Calculated properties

1. O vacancy with added 2 H near the interface of SiO2 on relaxed Si0.5Ge0.5(001), a-SiO2 side of interface 1, d = 0.0 Å: r²SCAN (remark: one site in one model; shallow levels aren't counted) charge state stable throughout the band gap of Si0.5Ge0.5 0.00 e